HSE06 gives the (10-10) surface of NaSrBi in P-62m (21.6 Å film) a calculated band gap of 0.65 eV.